Q: What does LAK on r2SCAN geometries give for a Ga atom (bonded to 4 O at 1.83 to 1.97 Å) in a-InGaZnO4 at a low density of 4.75 g/cm³ (undefected host, quenched structure no. 8) (remark: such values missed their lab check; a learned potential made the glass)?
A: The gallium-71 quadrupolar coupling C_Q is 21.9 MHz.

Q: What does r²SCAN give for a Ga atom (with a share of the trapped electrons; neighbours O at 1.85, 1.91 and 1.99 Å; nearest metal Zn at 2.33 Å; 3.67 Å from the defect) at interstitial H (charge -1; as a hydroxyl; nearest metals Ga at 2.5 Å, Zn at 2.5 Å, Ga at 2.6 Å, In at 3.0 Å and Zn at 3.4 Å) in amorphous multicomponent oxide with In, Ga and Zn cations in a mole ratio of 1:3:2 (remark: such values missed their lab check; a learned potential made the glass; metals trap two of the electrons, and in HSE06 such forms are almost never as stable as charge +1)?
A: The gallium-71 quadrupolar coupling C_Q is -29.8 MHz and the EFG tensor asymmetry is 0.71.

Task: estimate the LAK on r2SCAN geometries result for a Ga atom (bonded to 5 O at 1.84 to 2.07 Å) in amorphous Ga2O3 (undefected host, quenched structure no. 3) (remark: such values missed their lab check; a learned potential made the glass).
Answer: gallium-71 quadrupolar coupling C_Q -20.1 MHz

Task: estimate the HSE06 on r2SCAN geometries result for a Ga atom (bonded to 5 O at 1.85 to 2.13 Å) in amorphous multicomponent oxide with In, Ga and Zn cations in a mole ratio of 4:1:1 (undefected host, quenched structure no. 4) (remark: such values missed their lab check; a learned potential made the glass; the sign means little, as η is near 1).
Answer: gallium-71 quadrupolar coupling C_Q 14.0 MHz

Q: What does HSE06 on r2SCAN geometries give for a Ga atom (with a share of the trapped electrons; neighbours O at 1.83, 1.88 and 1.98 Å; nearest metal Ga at 2.44 Å; 1.7 Å from the defect) at an O vacancy holding one H (charge -1; as H on metal; the missing O was bonded to 3 Ga; nearest metals Ga at 1.5 Å, Ga at 1.7 Å, Ga at 1.9 Å, Ga at 3.3 Å and Ga at 3.5 Å) in a-GaZnO (Ga:Zn = 5:1) (remark: such values missed their lab check; a learned potential made the glass; metals trap two of the electrons, and in HSE06 such forms are almost never as stable as charge +1)?
A: The gallium-71 quadrupolar coupling C_Q is 28.1 MHz and the EFG tensor asymmetry is 0.59.

Task: estimate the LAK on r2SCAN geometries result for a Ga atom (bonded to 4 O; 2.37 Å from the defect) at interstitial H (charge -1; as a hydroxyl; nearest metals Zn at 2.4 Å, Ga at 2.4 Å, Zn at 2.4 Å, Zn at 2.7 Å and Zn at 2.7 Å) in a-GaZnO (Ga:Zn = 1:2) (remark: such values missed their lab check; a learned potential made the glass; metals trap two of the electrons, and in HSE06 such forms are almost never as stable as charge +1).
Answer: gallium-71 quadrupolar coupling C_Q 10.4 MHz

Task: estimate the LAK on r2SCAN geometries result for a Ga atom (bonded to 5 O; 3.89 Å from the defect) at an O vacancy holding one H (charge +1; as H on metal; the missing O was bonded to 2 In and 1 Ga; nearest metals In at 2.0 Å, In at 2.1 Å, Ga at 2.8 Å, In at 3.1 Å and Ga at 3.2 Å) in a-InGaO (In:Ga = 2:1) (remark: such values missed their lab check; a learned potential made the glass; includes a lasting rearrangement of the glass).
Answer: gallium-71 quadrupolar coupling C_Q 12.4 MHz

Task: estimate the HSE06 on r2SCAN geometries result for a Ga atom (bonded to 4 O; 2.63 Å from the defect) at interstitial H (charge -1; as a hydroxyl; nearest metals Ga at 2.6 Å, Ga at 2.6 Å, In at 2.8 Å, Ga at 3.1 Å and Ga at 3.1 Å) in a-InGaO (In:Ga = 1:5) (remark: such values missed their lab check; a learned potential made the glass; metals trap two of the electrons, and in HSE06 such forms are almost never as stable as charge +1).
Answer: gallium-71 quadrupolar coupling C_Q -15.3 MHz

Q: What does r²SCAN give for a Ga atom (bonded to 4 O at 1.83 to 1.87 Å) in amorphous In-Ga-Zn oxide (In:Ga:Zn = 2:1:1) (defect-free, quenched sample 5) (remark: such values missed their lab check; a learned potential made the glass)?
A: The gallium-71 quadrupolar coupling C_Q is 12.2 MHz and the EFG tensor asymmetry is 0.53.

Q: What does LAK on r2SCAN geometries give for a Ga atom (with a share of the trapped electrons; neighbours O at 1.91, 1.94, 1.96 and 2.17 Å; nearest metal Ga at 2.96 Å; 1.65 Å from the defect) at an O vacancy (charge 0; the missing O was bonded to 3 Ga; nearest metals Ga at 1.5 Å, Ga at 1.7 Å, Ga at 2.3 Å, Ga at 3.1 Å and Zn at 3.1 Å) in amorphous In-Ga-Zn oxide (In:Ga:Zn = 1:4:1) (remark: such values missed their lab check; a learned potential made the glass)?
A: The gallium-71 quadrupolar coupling C_Q is -10.8 MHz and the EFG tensor asymmetry is 0.26.